[rev-vdW-DF2] splitting of surface-bound CH3OH into surface-bound CH3O and one H adatom on Ru(0001) with C6H5C2H5 preadsorbed at an areal density of 1.3 nm⁻², 1.59 nm² cell, PhEt: ethylbenzene (remark: this method missed its lab check on clean surfaces' barriers): forward barrier E_a,fwd, referenced to the adsorbed reactant = 0.54 eV, E_a of the reverse step, with the products adsorbed apart as the reference = 1.18 eV
[RPBE//rev-vdW-DF2] the reaction CCHC(C)O* → CCC(C)O* + H* on Mo(321): forward barrier E_a,fwd, referenced to the adsorbed reactant = 0.96 eV
[optB88-vdW//rev-vdW-DF2] dissociation of adsorbed CH2C(O)CHCCHCH into adsorbed CH2C(O)CHCCHC and H on Rh(111) (remark: the same calculation in rev-vdW-DF2 missed its lab check): forward barrier E_a,fwd, referenced to the adsorbed reactant = 0.59 eV